Task: estimate the rev-vdW-DF2 result for H₂* on Si-terminated tetragonal MoSi₂(112) with H* preadsorbed at 9.7 nm⁻² (supercell area of 1.24 nm²) (remark: this method missed its lab check on clean surfaces).
Answer: adsorption energy, with more negative values meaning stronger binding -0.08 eV and E_ads − E_ads(clean surface), positive if weaker -0.02 eV

Q: What does ωB97M-V//r2SCAN+rVV10 give for ZrCl4 adsorbed on bare β-Si3N4(0001) (coverage 0.67 per nm², intact) (remark: not checked against measurements; the surface is metastable, as it has a lower form)?
A: The E_ad (negative values indicate attraction to the surface) is -6.20 eV.